Computed values

1. RaBaSb (space group I4/mmm): r2SCAN+rVV10 E_form -1.04 eV per atom